Calculations on BrClF₄Rb₂Te (P1̄, triclinic) with r2SCAN yield a hole self-trapping energy of 0.97 eV and a depth of the self-trapped hole's level of 2.44 eV.
With r2SCAN, we obtain for HfN₂Ra (I4̄2d, tetragonal) an electronic permittivity by r2SCAN of 5.90.
With r2SCAN, we obtain for the Au₂In₆Ni(0001) surface (P3̄m1, trigonal) (slab: large) an adsorption energy of COOH by r2SCAN of -0.33 eV, an adsorption energy of HCOO by r2SCAN of -1.38 eV and an adsorption energy of COOH less that of HCOO by r2SCAN of 1.060 eV.
With r2SCAN, we obtain for the Ga₂Zr(001) surface (Imma, orthorhombic) a work function of 4.4 eV.